First-principles data

compound  space group  case  experiment  functional  remark  result
Na3AsS4  I-43m  -  -  GGA-PBEsol  -  electron effective mass 0.56 m_e
NaAs<sub>4</sub>N<sub>3</sub>O<sub>6</sub>  P6/mmm, no. 191  -  -  HSE06+D3(BJ)  -  strong-absorption onset (α = 10 μm⁻¹) 4.992 eV; optical reflectance for 589 nm light 10.06 %; refractive index at a wavelength of 589 nm 1.929; extinction coefficient k at 589 nm 0.000; refractive index at a wavelength of 193 nm 2.377; extinction coefficient k at 193 nm 0.917
Cd9Li  Pmmm  -  -  HISS  -  DOS within ~0.2 eV of E<sub>F</sub> 0.280 states/eV per atom
ordered AlAs<sub>0.375</sub>Sb<sub>0.625</sub>  R3m, no. 160  -  -  PET-MAD-S 1.6 (machine-learned potential)  -  cell volume per atom 27.0 Å³ per atom
VMo<sub>2</sub>TiTe<sub>8</sub>  Pmm2, no. 25  -  -  r²SCAN+rVV10  -  DOS within ~0.4 eV of E<sub>F</sub> 0.521 states/eV per atom; spin polarisation of the electronic states near the Fermi level -8.51 %; highest spin moment of any atom 1.258 μB
Zr2TiV6Mn3  Immm  +1% uniaxial strain along [001], other dimensions held  -  MACE-MPA-0 (machine-learned potential)  -  ΔE vs. the undeformed cell 1.136 meV per atom; uniaxial stress (+ tensile, − compressive) 2.511 GPa
Al<sub>2</sub>RhNi  Fm-3m, no. 225  -  -  HSE  -  lowest zone-center optical phonon frequency (negative if imaginary) 164.0 1/cm
ZnAgAs  P6<sub>3</sub>mc, no. 186  -  -  GGA-PBEsol  -  cell volume per atom 19.8 Å³ per atom
Ca3Ga3Si2SbO14  P321  -  -  HSE  -  calculated band gap E<sub>g</sub> 5.48 eV
CuYSi  P6<sub>3</sub>/mmc, no. 194  -  -  HSE  -  ΔE<sub>f</sub> -0.75 eV/atom
CaS2C2O6F6  R-3  +2.4% biaxial strain in the (0001) plane, other dimensions held  -  PBEsol+D3  -  calculated band gap E<sub>g</sub> 6.96 eV
Re<sub>4</sub>V<sub>3</sub>Si  Pmmm, no. 47  -  -  r²SCAN  -  ΔE<sub>f</sub> -0.40 eV/atom
Al<sub>3</sub>InAsSb<sub>3</sub>  Amm2, no. 38  -  -  MACE-MPA-0 (machine-learned potential)  -  Debye temperature from elastic wave velocities 249.1 K
HfWTi3C5  R3m  -  -  PET-MAD-S 1.6 (machine-learned potential)  -  G<sub>Hill</sub> 169.1 GPa; Hill-averaged Young's modulus 409.9 GPa; elastic stiffness coefficient c<sub>11</sub> 461.4 GPa; elastic stiffness coefficient c<sub>12</sub> 119.4 GPa; elastic stiffness coefficient c<sub>13</sub> 137.1 GPa; elastic stiffness coefficient c<sub>33</sub> 425.2 GPa
Mn<sub>2</sub>CaCs<sub>2</sub>Te<sub>4</sub>  C2/m, no. 12  +1.6% biaxial strain parallel to (010)  -  GGA-PBEsol  -  cell volume per atom 35.4 Å³ per atom
Sn<sub>2</sub>TiWS<sub>8</sub>  C2/m, no. 12  -  -  PET-OMAD-S (machine-learned potential)  -  cell volume per atom 21.7 Å³ per atom
Al<sub>2</sub>Ga<sub>2</sub>NAs<sub>3</sub>  P-4m2, no. 115  +1.5% biaxial strain parallel to (001)  -  r²SCAN  -  calculated minimum direct band gap 0.935 eV
Nb<sub>3</sub>ScYC<sub>4</sub>  Cm, no. 8  +1.2% biaxial strain parallel to (001)  -  r²SCAN  -  cell volume per atom 13.8 Å³ per atom
Cd<sub>4</sub>Au<sub>3</sub>  I4/mmm, no. 139  -  -  HSE12s  -  DOS within ~0.2 eV of E<sub>F</sub> 0.231 states/eV per atom
InAuNi<sub>4</sub>  C2/m, no. 12  -  -  WC  -  DOS within ~0.2 eV of E<sub>F</sub> 1.276 states/eV per atom
wurtzite gallium arsenide  P6<sub>3</sub>mc, no. 186  under +3.6% shear between [0001] and [1-100]  unstrained GaAs (F-43m): refractive index = 3.27 (infrared)  v2-sregTM  -  strong-absorption onset (α = 10 μm⁻¹) 2.244 eV; optical reflectance for 589 nm light 37.39 %; refractive index at a wavelength of 589 nm 4.122; extinction coefficient k at 589 nm 0.313; refractive index at a wavelength of 193 nm 1.072; extinction coefficient k at 193 nm 2.645
Lu3ScSb4  Pm-3m  +1.5% uniaxial strain along [111]  -  PET-OMAD-S+D3(BJ) (machine-learned potential)  -  cell volume per atom 25.5 Å³ per atom
beta-oxygen (O)  -  -  -  HSE06+D3(BJ)  -  highest spin moment of any atom 0.833 μB
In<sub>4</sub>HgPd  P4/mmm, no. 123  constrained to the PdZnIn<sub>4</sub> lattice  -  r²SCAN  -  DOS within ~0.2 eV of E<sub>F</sub> 0.326 states/eV per atom
LiIO3  P63  +1% uniaxial strain along [0001]  unstrained LiIO3 (P63): static permittivity = 6.6 (for longitudinal-wave transducer element)  GGA-PBEsol  -  static relative permittivity 8.8
LuCoGa5  P4/mmm  -1.6% uniaxial strain along [110]  -  PBEsol+DMFT  -  largest long-lived d-shell local moment in the paramagnetic state 0.065 μB; maximum instantaneous local moment of a d shell 1.347 μB; m*/m<sub>band</sub> 1.099
GaCoZr<sub>4</sub>  P4/mcc, no. 124  -  -  GGA-PBEsol  -  cell volume per atom 18.8 Å³ per atom
MoNb<sub>2</sub>TaC<sub>4</sub>  Cm, no. 8  under +3.6% shear between [100] and [010]  -  HSE  -  DOS within ~0.2 eV of E<sub>F</sub> 0.192 states/eV per atom; ΔE vs. the undeformed cell 12.11 meV per atom; shear stress 9.853 GPa
PbGe<sub>2</sub>Br<sub>6</sub>  C2/m, no. 12  -  -  DFT-LDA  doubtful  m<sub>h</sub>* (harmonic average over directions) 1.242 m_e
SnTiCa<sub>2</sub>PN<sub>3</sub>  Pm, no. 6  +1.2% biaxial strain parallel to (001)  -  HSE  -  largest Ca–ligand distance in the first coordination shell 2.820 Å; strain along the (001) plane normal -1.012 %
Bi<sub>3</sub>SbSe<sub>2</sub>Te<sub>4</sub>  Pm, no. 6  -  -  Hartree-Fock  doubtful  extinction coefficient k at 589 nm 0.000
In<sub>2</sub>Sr<sub>3</sub>O<sub>6</sub>  I4/mmm, no. 139  -  -  GGA-PBEsol  -  electron effective mass 0.29 m_e